Computed values

r2SCAN meta-GGA run on Al at the Σ11 (113)[1-10] symmetric tilt grain boundary of fcc Ir, 1 solute atom per 0.86 nm² (remark: this method missed its lab check) finished: segregation energy at the preferred site with respect to the substitutional position in bulk Ir (negative = exothermic) = -0.21 eV